* cubic Tl2RhF6 in Fm-3m, uniaxially strained by -3% along [110]: GGA-PBEsol V/N 16.7 A^3/atom
* rhombohedral Mg2GaN in R-3m: GGA-PBEsol θ_D from the mean sound velocity 411.7 K